Simulation summary

compound & space group & system & theory & result \\
\hline
HfInTi$_6$ & P-6m2 & - & PET-OMat-S (machine-learned potential) & bulk elastic modulus 95 GPa \\
LaCuHgAu & C2/m & 2 + 2 superlattice & HSE06 & electronic density of states near the Fermi level (within about 0.4 eV) 0.495 states/eV per atom \\
Cu$_4$Pd$_3$Pt$_3$ & P2/m & m/n superlattice, m = 1, n = 1 & r2SCAN & volume per atom 14 Å3/atom \\
ordered Sn$_{0.5}$Ge$_{0.5}$O$_2$ & Cmmm & m/n superlattice, m = 1, n = 1 & rigid-ion Morse (force field) & volume per atom 11 Å3/atom \\